First-principles data

ZrVCo [Imma, no. 74]
functional: r2SCAN
width of the photon-energy range with hyperbolic dispersion: 0.00 eV
interband ε<sub>2</sub> averaged over 800–2500 nm: 48

BaIrSnGe [P4/nmm, no. 129]
functional: r2SCAN
width of the photon-energy range with hyperbolic dispersion: 0.12 eV
interband ε<sub>2</sub> averaged over 800–2500 nm: 15

La<sub>5</sub>PtGe<sub>2</sub> [Pbam, no. 55]
functional: r2SCAN
width of the photon-energy range with hyperbolic dispersion: 0.00 eV
interband ε<sub>2</sub> averaged over 800–2500 nm: 35

Ca2Pd2Cu [Immm]
functional: r2SCAN
width of the photon-energy range with hyperbolic dispersion: 0.00 eV
interband ε<sub>2</sub> averaged over 800–2500 nm: 23

Y<sub>12</sub>Pd<sub>5</sub>In [Immm, no. 71]
functional: r2SCAN
width of the photon-energy range with hyperbolic dispersion: 0.00 eV
interband ε<sub>2</sub> averaged over 800–2500 nm: 39

YbCd<sub>3</sub>O<sub>4</sub> [Cmmm, no. 65]
functional: r2SCAN
width of the photon-energy range with hyperbolic dispersion: 0.00 eV
interband ε<sub>2</sub> averaged over 800–2500 nm: 1.7

Ca<sub>2</sub>Pd<sub>3</sub>InGa<sub>4</sub> [P-4m2, no. 115]
functional: r2SCAN
width of the photon-energy range with hyperbolic dispersion: 0.00 eV
interband ε<sub>2</sub> averaged over 800–2500 nm: 37

Nb<sub>2</sub>AuC [R3m, no. 160]
functional: r2SCAN
width of the photon-energy range with hyperbolic dispersion: 0.00 eV
interband ε<sub>2</sub> averaged over 800–2500 nm: 32